First-principles data

When orthorhombic BaCd<sub>2</sub>Pd (space group Cmcm) (in the unit cell of BaMg<sub>2</sub>Pd) is calculated with GAM, the calculated bandgap energy is 0.00 eV.
When pyrite IrO<sub>2</sub> is calculated with PET-MAD-S 1.6 (machine-learned potential), the polycrystalline longitudinal sound velocity is 6.258 km/s, the S-wave velocity of the polycrystalline material is 3.642 km/s and the Debye temperature Θ<sub>D</sub> from the average sound velocity is 564.4 K.
When triclinic C<sub>20</sub>H<sub>17</sub>N<sub>3</sub>O<sub>3</sub> (space group P1) (P = 1.5 GPa) is calculated with DD-PBE0, the calculated bandgap energy is 5.21 eV.
When orthorhombic Ba<sub>2</sub>In<sub>2</sub>O<sub>5</sub> (space group Ima2) is calculated with HLE17 (remark: doubtful), the harmonic mean of the directional hole effective masses is 0.924 m_e.